Q: What does LDA (VWN) give for L12 PtFe3?
A: The electronic density of states near the Fermi level (within about 0.2 eV) is 1.215 states/eV per atom, the avg. Fermi velocity v_F is 3.040 10⁵ m/s, the degree of spin polarisation around E_F is -44.46 % and the maximum local spin moment is 2.650 Bohr magnetons.
As measured, it has an ordered moment of 2.7 μB (Cu3Au type, for Fe, 4.2 K, atomically ordered).

Q: What does DFT (PBEsol) give for the (11-20) surface of FeCo2 [P-6m2] (6.1 Å film)?
A: The electronic density of states near the Fermi level (within about 0.2 eV) is 0.971 states/eV per atom, the degree of spin polarisation around E_F is -63.90 % and the maximum local spin moment is 2.845 Bohr magnetons.

Q: What does DFT (PBEsol) give for a (1 1 0)-oriented surface of MoWN [P2/m, monoclinic] (4.9 Å film) (remark: doubtful)?
A: The electronic density of states near the Fermi level (within about 0.2 eV) is 0.499 states/eV per atom.

Q: What does DFT (PBEsol) give for a (1 0 0)-oriented surface of CuYAs2 [P4/nmm, tetragonal] (7.7 Å film)?
A: The electronic density of states near the Fermi level (within about 0.2 eV) is 0.342 states/eV per atom.

Task: estimate the DFT (PBE) result for a (0 1 0)-oriented surface of Ta3WO8 [Cmmm, orthorhombic] (3.5 Å film).
Answer: electronic density of states near the Fermi level (within about 0.2 eV) 0.416 states/eV per atom

Q: What does r2SCAN meta-GGA give for a (11-20)-oriented surface of InBNSb [R3m, rhombohedral] (9.0 Å film)?
A: The electronic density of states near the Fermi level (within about 0.2 eV) is 0.264 states/eV per atom.

Task: estimate the r2SCAN+D4 result for a (3 1 1)-oriented surface of ThB6 [Pm-3m, cubic] (4.9 Å film).
Answer: electronic density of states near the Fermi level (within about 0.2 eV) 0.247 states/eV per atom

Q: What does DFT (PBEsol) give for Ga3AsSb2 [P3m1] (remark: doubtful)?
A: The electronic density of states near the Fermi level (within about 0.2 eV) is 0.031 states/eV per atom.